First-principles data

WC gives ordered In0.75Ga0.25P0.5As0.5 (#8) (-1.6% biaxial strain in the (010) plane) a total energy per atom referenced to zero strain of 5.115 meV atom⁻¹ and a direction-averaged in-plane stress σip (positive for tension) of -2.043 GPa.
PET-OMat-S (machine-learned potential) predicts that Ni3Pd3GeSi2 (#6) (+3% uniaxial strain along [100], other dimensions held) has a total energy per atom referenced to zero strain of 7.334 meV atom⁻¹ and a σ (uniaxial, tension positive) of 5.907 GPa.
MACE-MPA-0 (machine-learned potential) gives Ta2LuYO8 (#5) (+2% uniaxial strain along [010]) a total energy per atom referenced to zero strain of 2.826 meV atom⁻¹ and a σ (uniaxial, tension positive) of 3.613 GPa.
SevenNet-0 (machine-learned potential) gives InPS4 (#82) (+2% biaxial strain in the (001) plane, other dimensions held) a total energy per atom referenced to zero strain of 1.868 meV atom⁻¹ and a direction-averaged in-plane stress σip (positive for tension) of 0.547 GPa.
SevenNet-0 (machine-learned potential) predicts that Sc4InN5 (R-3m) (+1.12% shear strain between [0001] and [1-100]) has a total energy per atom referenced to zero strain of 0.373 meV atom⁻¹ and a shear stress component of 0.919 GPa.
PBE predicts that Ti2PbSrO6 (#123) (+2.25% biaxial strain in the (001) plane) has a total energy per atom referenced to zero strain of 11.39 meV atom⁻¹ and a direction-averaged in-plane stress σip (positive for tension) of 6.548 GPa.
GFN1-xTB (tight binding) predicts that ordered Si0.5Ge0.5 (#6) (+0.8% uniaxial strain along [010]) has a total energy per atom referenced to zero strain of 0.499 meV atom⁻¹ and a σ (uniaxial, tension positive) of 0.855 GPa.
PBEsol gives NiRuGe2 (#4) (-1.6% biaxial strain in the (010) plane) a total energy per atom referenced to zero strain of 5.926 meV atom⁻¹ and a direction-averaged in-plane stress σip (positive for tension) of -4.363 GPa.
PBEsol predicts that AlNaTe2 (#140) (-1.5% biaxial strain in the (001) plane) has a total energy per atom referenced to zero strain of 2.633 meV atom⁻¹ and a direction-averaged in-plane stress σip (positive for tension) of -0.888 GPa.
r2SCAN predicts that In6PAs5 (#156) (-1.2% biaxial strain in the (0001) plane) has a total energy per atom referenced to zero strain of 3.218 meV atom⁻¹ and a direction-averaged in-plane stress σip (positive for tension) of -1.569 GPa.
PBEsol predicts that CdPbTe2 (#12) (-0.5% biaxial strain in the (001) plane) has a total energy per atom referenced to zero strain of 0.408 meV atom⁻¹ and a direction-averaged in-plane stress σip (positive for tension) of -0.384 GPa.
SevenNet-l3i5 (machine-learned potential) gives SnSiO4 (Cmmm) (+0.5% biaxial strain in the (010) plane) a total energy per atom referenced to zero strain of 1.052 meV atom⁻¹ and a direction-averaged in-plane stress σip (positive for tension) of 3.277 GPa.
PBEsol predicts that a sheet of TaNbSe2S2I4 (+3% uniaxial strain in its plane, at right angles to a shortest lattice vector, other dimensions held) has a total energy per atom referenced to zero strain of 4.603 meV atom⁻¹ and a σ2D (uniaxial, tensile positive) of 1.252 N/m.
GFN1-xTB (tight binding) predicts that AlGa2PAs2 (#156) (+1% biaxial strain in the (0001) plane) has a total energy per atom referenced to zero strain of 1.603 meV atom⁻¹ and a direction-averaged in-plane stress σip (positive for tension) of 1.188 GPa.
WC predicts that YScN2 (P4/mmm) (+3.6% shear strain between [001] and [110]) has a total energy per atom referenced to zero strain of 7.415 meV atom⁻¹ and a shear stress component of 5.131 GPa.
rev-vdW-DF2 predicts that MoW2NbSe8 (#25) (-1% uniaxial strain along [001]) has a total energy per atom referenced to zero strain of 1.054 meV atom⁻¹ and a σ (uniaxial, tension positive) of -1.660 GPa.
r2SCAN predicts that ScMgKN2 (#115) (+2.4% uniaxial strain along [001]) has a total energy per atom referenced to zero strain of 2.034 meV atom⁻¹ and a σ (uniaxial, tension positive) of 1.575 GPa.
PBE gives Al2YLaO6 (#155) (+3.6% shear strain between [1-100] and [0001]) a total energy per atom referenced to zero strain of 2.548 meV atom⁻¹ and a shear stress component of 3.235 GPa.
EAM (force field) gives Fe3Co2Pt (P-3m1) (+1.12% shear strain between [11-20] and [0001]) a total energy per atom referenced to zero strain of 0.312 meV atom⁻¹ and a shear stress component of 0.774 GPa.
PBEsol gives ordered PbSe0.2Te0.8 (#166) (-3% uniaxial strain along [11-20]) a total energy per atom referenced to zero strain of 4.668 meV atom⁻¹ and a σ (uniaxial, tension positive) of -1.524 GPa.
MACE-MPA-0 (machine-learned potential) gives RuFe (Cm) (+0.5% biaxial strain in the (001) plane) a total energy per atom referenced to zero strain of 0.477 meV atom⁻¹ and a direction-averaged in-plane stress σip (positive for tension) of 1.199 GPa.
PET-MAD-S 1.6 (machine-learned potential) predicts that ordered Sn0.25Ge0.25Si0.5O2 (#47) (+3% biaxial strain in the (001) plane, other dimensions held) has a total energy per atom referenced to zero strain of 36.21 meV atom⁻¹ and a direction-averaged in-plane stress σip (positive for tension) of 19.32 GPa.
LAK gives SnZrBa2O6 (#123) (+1.2% biaxial strain in the (110) plane) a total energy per atom referenced to zero strain of 3.726 meV atom⁻¹ and a direction-averaged in-plane stress σip (positive for tension) of 3.653 GPa.
PBEsol predicts that alpha-lithium aluminate (-0.5% biaxial strain in the (0001) plane) has a total energy per atom referenced to zero strain of 0.765 meV atom⁻¹ and a direction-averaged in-plane stress σip (positive for tension) of -2.529 GPa.
PET-OMAD-S (machine-learned potential) predicts that ordered Mg0.25Hg0.25Zn0.5O (#156) (+6.75% shear strain between [0001] and [1-100]) has a total energy per atom referenced to zero strain of 3.717 meV atom⁻¹ and a shear stress component of 1.479 GPa.
PET-OMAD-S (machine-learned potential) gives NbW2IrO8 (Cmmm) (+3.38% shear strain between [100] and [010]) a total energy per atom referenced to zero strain of 0.806 meV atom⁻¹ and a shear stress component of 0.895 GPa.
LDA gives CdCuO2 (P3m1) (+0.8% uniaxial strain along [0001]) (remark: doubtful) a total energy per atom referenced to zero strain of 0.268 meV atom⁻¹ and a σ (uniaxial, tension positive) of 0.992 GPa.
SevenNet-0+D3(BJ) (machine-learned potential) gives Ti3Lu4O12 (#148) (-3% biaxial strain in the (0001) plane) a total energy per atom referenced to zero strain of 23.04 meV atom⁻¹ and a direction-averaged in-plane stress σip (positive for tension) of -11.13 GPa.
PBEsol predicts that Ba4P2FCl (#12) (+0.5% biaxial strain in the (010) plane) has a total energy per atom referenced to zero strain of 0.201 meV atom⁻¹ and a direction-averaged in-plane stress σip (positive for tension) of 0.256 GPa.
GFN1-xTB (tight binding) predicts that CuPt-ordered In0.5Al0.5P (-1.5% biaxial strain in the (0001) plane) has a total energy per atom referenced to zero strain of 4.452 meV atom⁻¹ and a direction-averaged in-plane stress σip (positive for tension) of -2.062 GPa.
PBEsol predicts that In4PAsSb2 (R3m) (+1% biaxial strain in the (0001) plane) has a total energy per atom referenced to zero strain of 1.847 meV atom⁻¹ and a direction-averaged in-plane stress σip (positive for tension) of 0.960 GPa.
PBE gives RbAu (rubidium auride) (#221) (-4.5% biaxial strain in the (001) plane, other dimensions held) a total energy per atom referenced to zero strain of 15.25 meV atom⁻¹ and a direction-averaged in-plane stress σip (positive for tension) of -1.569 GPa.